Calculated properties

1. Sc₂CoSnO₆ (R3, rhombohedral): HSE06 hybrid DFT computed widest band gap in the vicinity of the Fermi level 4.098 eV, computed highest occupied to lowest unoccupied eigenvalue gap 4.098 eV, largest single-site spin moment (m_max) 2.691 Bohr magnetons
2. Sc₄RhPd₂Au (R3̄m, rhombohedral), (101̄0) slab, 5.3 Å thin film: DFT (PBEsol) computed electronic band gap 0.00 eV
3. CuInCr₄S₈ (F4̄3m, cubic), Sn on the Cr site, substituted fraction x = 1/8: HSE06 hybrid DFT mean density of states in a window of roughly ±0.4 eV centred on EF 0.053 states/eV per atom, electron spin polarization in an energy window around EF -15.56 %, net μ_spin per cell 20 Bohr magnetons, largest single-site spin moment (m_max) 2.992 Bohr magnetons
4. CsLiCdTe₂ (I4̄m2, tetragonal), (100) slab, 6.9 Å thin film: HSE06 hybrid DFT VBM depth below vacuum 4.77 eV